Simulation summary

amorphous organosilicate dielectric (SiCOH) averaging 0.67 methyl groups per silicon atom (simulated as Si27C18O45H54), reaction Si-O + NH3 → Si-NH2 + H-O of one molecule with one Si-O bond, at one 1.63 Å bond picked as typical, with the attacked Si bonded to 3 O and 1 C, and the leaving O to 2 Si at an angle of 148° to the bond, with the molecule beside it, before it reacts; r2SCAN+rVV10 (remark: the glass is a bond-switching model); Si(attacked)–O(leaving) distance 1.64 angstrom; distance between the attacked Si and the N of the molecule 3.62 angstrom; interatomic distance between the reacting molecule's N and the migrating H 1.02 angstrom; separation between the departing oxygen and the hydrogen being transferred 4.20 angstrom